Computed values

Within GGA-PBEsol, C2InSbV4 (P-6m2, No. 187) (remark: without LO-TO splitting) is found to have a highest phonon wavenumber at q = 0 (without LO–TO splitting) of 689 cm^-1.
Within GGA-PBEsol, the (101) surface of rutile VO2 (P42/mnm) (11.9 Å film) is found to have a theoretical band gap of 0.0 eV. As measured, bulk VO2 (monoclinic, P21/c) has a band gap of 0.7 eV (low-temperature semiconducting phase).